crystal & space group & case & method & remark & result \\
\hline
Zn2STe & R3m & +2.25% uniaxial strain along [0001] & MACE-MPA-0 (machine-learned potential) & - & energy relative to the unstrained cell 3.402 meV/atom; uniaxial stress, positive in tension 1.956 GPa \\
monoclinic Os2P2NCl & Pc & -0.75% uniaxial strain along [010] & SevenNet-l3i5 (machine-learned potential) & - & energy relative to the unstrained cell 0.378 meV/atom; uniaxial stress, positive in tension -1.134 GPa \\
rhombohedral PbCdSeTe & R3m & +1.6% uniaxial strain along [0001] & LDA & - & energy relative to the unstrained cell 1.040 meV/atom; uniaxial stress, positive in tension 0.781 GPa \\
Cu2InGaO4 & P-3m1 & +2% uniaxial strain along [0001] & MACE-MPA-0 (machine-learned potential) & - & energy relative to the unstrained cell 4.423 meV/atom; uniaxial stress, positive in tension 5.458 GPa \\
zinc-blende BP & F-43m & -3% uniaxial strain along [110] & GGA-PBE & - & energy relative to the unstrained cell 13.21 meV/atom; uniaxial stress, positive in tension -12.24 GPa \\
Sr4Ti3O10 & I4/mmm & -1.6% uniaxial strain along [100] & rigid-ion Morse (force field) & - & energy relative to the unstrained cell 1.690 meV/atom; uniaxial stress, positive in tension -2.691 GPa \\
spinel zinc thiochromite & Fd-3m & -1.5% uniaxial strain along [001] & PET-OMat-S (machine-learned potential) & - & energy relative to the unstrained cell 0.941 meV/atom; uniaxial stress, positive in tension -1.143 GPa \\
hexagonal RbPb2PBr2 & P-6m2 & +2% biaxial strain in the (0001) plane, other dimensions held & r²SCAN & - & energy relative to the unstrained cell 4.979 meV/atom; mean in-plane stress, positive in tension 1.217 GPa \\
B2 MgLa & Pm-3m & -3% biaxial strain in the (001) plane, other dimensions held & PBE+D3(BJ) & doubtful & energy relative to the unstrained cell 14.05 meV/atom \\
monoclinic ZrW2MoN4 (zirconium tungsten molybdenum nitride) & P2/m & +1.6% uniaxial strain along [100] & GGA-PBEsol & - & energy relative to the unstrained cell 3.295 meV/atom; uniaxial stress, positive in tension 6.547 GPa \\
Cu2TeSe & P-6m2 & -3% biaxial strain in the (0001) plane & MACE-MPA-0 (machine-learned potential) & doubtful: it relaxed to a cell whose proportions differ from the given one's by over 8% & energy relative to the unstrained cell 7.770 meV/atom; mean in-plane stress, positive in tension -2.177 GPa \\
ZrMoS4 & P-6m2 & +1.5% uniaxial strain along [11-20] & GFN1-xTB (tight binding) & - & energy relative to the unstrained cell 1.347 meV/atom; uniaxial stress, positive in tension 1.458 GPa \\
monoclinic TaNb3AsP3 & Cm & +2% biaxial strain in the (001) plane & CHGNet 0.3.0 (machine-learned potential) & - & energy relative to the unstrained cell 5.039 meV/atom; mean in-plane stress, positive in tension 2.564 GPa \\
orthorhombic NaLaZr2O6 (sodium lanthanum zirconium oxide) & Imm2 & +1.2% biaxial strain in the (001) plane & SevenNet-0 (machine-learned potential) & - & energy relative to the unstrained cell 2.750 meV/atom; mean in-plane stress, positive in tension 2.596 GPa \\
cubic cesium cadmium trichloride & - & +1.5% biaxial strain in the (001) plane & SevenNet-l3i5+D3(BJ) (machine-learned potential) & - & energy relative to the unstrained cell 2.387 meV/atom; mean in-plane stress, positive in tension 0.846 GPa \\
MgZnO2 & R-3m & -4.5% biaxial strain in the (0001) plane & GGA-PBEsol & - & energy relative to the unstrained cell 48.43 meV/atom; mean in-plane stress, positive in tension -19.03 GPa \\